Computed values

* LiFeO3 (space group R-3): PBEsol+DMFT largest screened d-shell local moment in the paramagnetic phase 2.804 Bohr magnetons, largest instantaneous d-shell moment m_inst 3.077 Bohr magnetons
* FeLaCN (space group P4/nmm, #129), substitutional Co impurity at the Fe site (Co_{Fe}), 1 of 8 replaced: PBEsol+DMFT largest screened d-shell local moment in the paramagnetic phase 0.211 Bohr magnetons, largest instantaneous d-shell moment m_inst 1.754 Bohr magnetons
* (10-10) Co3Sc2Si surface (space group P63/mmc, #194), 4.3-Å-thick slab: PBEsol+DMFT largest screened d-shell local moment in the paramagnetic phase 0.720 Bohr magnetons, largest instantaneous d-shell moment m_inst 1.488 Bohr magnetons, quasiparticle mass enhancement 1/Z 1.791
* TaVPt6 (space group P4/mmm), Hf substituting for V, 1 in 4: PBEsol+DMFT largest screened d-shell local moment in the paramagnetic phase 2.449 Bohr magnetons, largest instantaneous d-shell moment m_inst 2.784 Bohr magnetons